Within r2SCAN+rVV10//rev-vdW-DF2, adsorbed CHCHCHC(CH)CHC on Rh(111) with preadsorbed CO at 4.0 per nm² (1.01 nm² of surface per periodic cell) (remark: the same calculation in rev-vdW-DF2 missed its lab check on clean surfaces; the slab's lower magnetic state isn't used) is found to have a formation energy referenced to gas-phase CH4 and H2 of 7.17 eV and a ΔE_ads relative to the clean surface (positive = weaker adsorption) of -0.07 eV.
Within ωB97M-V//ωB97X-D3(BJ), gaseous Rh(PH3)⁻ (triplet, anion of: (phosphine)rhodium) (remark: the singlet is spin-contaminated, so the true gap is probably about twice this; a ground state's spin is unsure; more diffuse functions might bind the anion more) is found to have an E(singlet) − E(triplet) of 0.04 eV.
Within RPBE-D3//r2SCAN+rVV10, HfI4 adsorbed on dried amorphous SiO2, with strained, exposed Si and 1.4 free OH per nm² (coverage 0.69 per nm², intact) (remark: the same calculation in r2SCAN+rVV10 missed its lab check; one small patch, and a learned potential made the glass; the surface is metastable, as it has a lower form; at best metastable, as a reacted form is lower in r2SCAN+rVV10) is found to have an Ead (negative values indicate attraction to the surface) of -0.93 eV.
Within PBEsol (partly with r2SCAN force constants) + T-matrix and Boltzmann transport, Se incorporated on the O sublattice in alpha-Al2O3 [R-3c, No. 167] (neutral defect, directionally averaged) (remark: the same calculation in r2SCAN missed its lab check) is found to have a n_defect for a 10% reduction in κL at 300 K of 2.2e+19 per cm³ and a n_defect for a 50% reduction in κL at 300 K of 3.6e+20 per cm³.
Within r²SCAN, polar orthorhombic (Pca21) ZrO2 with Er on 6.25% of the cation sites and compensating vacancies on 1.56% of the O sites ((001) film at -2% biaxial strain, one quasi-random Zr30Er2O63 cell, single domain, axis 1 the long one and 3 along the polarization as counted from fluorite) (remark: not checked against measurements; functionals disagree widely) is found to have a piezoelectric coefficient e33 of -0.65 C m⁻².
Within r2SCAN+rVV10, the reaction BuSH → SBu* + H* (by S-H scission; BuSH = butanethiol) on clean (0001) surface of cobalt (cell footprint 0.84 nm²) is found to have a dTS(S–H) of the bond cleaved in the reaction of 1.42 Å, a lower bound on the imaginary frequency of the transition state of 49 cm^-1 and a zero-point energy correction to the transition-state energy relative to the separated reactants of -0.03 eV.
Within r2SCAN+rVV10, wurtzite AlN with Ca on 12.5% of the cation sites and Ge on 12.5% of the cation sites (stress-free, one quasi-random Al36Ca6Ge6N48 cell) is found to have a crystallographic density of 3.579 g/cm³, an effective polar-mode frequency perpendicular to the c-axis of 598 cm^-1 and an effective polar phonon frequency along the c axis of 564 cm^-1.
Within r2SCAN+rVV10, Ti(OtBu)4 adsorbed on bare Cu(111) (molecular adsorption, coverage 0.67 nm⁻²) (remark: this method missed its lab check) is found to have an Ead (negative values indicate attraction to the surface) of -1.17 eV.
Within r2SCAN on r2SCAN+rVV10 geometries, one Ne atom in porous carbon-doped oxide (SiCOH) with a methyl-to-silicon ratio of 2:3 (Si27C18O45H54 supercell) (closest guest–host pair Ne···H at 2.93 Å, in one cell's bottleneck centred 2.93 Å from the nearest atom of the glass without the guest) (remark: not checked against measurements; the glass is a bond-switching model; what the saddle joins is unconfirmed; a lower path may be missing) is found to have an Ea for permeation (highest transition state on the easiest route through the glass vs. the free gas) of -0.01 eV and an ETS − E_min for diffusion (TS: highest point of the easiest path through the glass, min: lowest-energy site) of 0.04 eV.
Zr(NEtMe)4 adsorbed on bare bixbyite In2O3(111) (molecular adsorption, coverage 0.56 nm⁻²) was studied in rev-vdW-DF2//r2SCAN+rVV10 (remark: not checked against measurements), where its Ead (negative values indicate attraction to the surface) equals -2.55 eV.
Within r2SCAN ΔSCF on HSE06 geometries, an Al atom (bonded to 3 N at 1.89 to 1.98 Å and 1 Ga at 2.68 Å; 1.8 Å from the defect's centre; 6.2 Å into the Al0.25Ga0.75N from the interface at the Ga face (0001) of Al0.25Ga0.75N) at an N vacancy (charge -1; 6.1 Å into the Al0.25Ga0.75N from the interface at the N face (000-1) of Al0.25Ga0.75N) in a stack of Al2O3 on Al0.25Ga0.75N(0001) (remark: atoms' shifts narrowly missed their lab check; one small model of the interface; the glass has partly ordered; the frozen core made Al's shifts 12% off in test molecules) is found to have a ΔBE (Al 2p, same atom, with defect minus without) of -0.62 eV.
Within GGA-PBEsol, a brookite TiO2 supercell of 16 formula units with 2 Ti replaced by La and 1 O removed (most stable configuration found, fully relaxed cell) (remark: the same calculation in r2SCAN+rVV10 missed its lab check; the rutile cell is partly reconstructed; the rutile cell can't hold a distortion that may lower it; the brookite cell is partly reconstructed; these methods wrongly put other TiO2 phases below rutile; the brookite cell's phonons weren't tested) is found to have a relative phase energy E − E(rutile) of -66.0 meV per formula unit.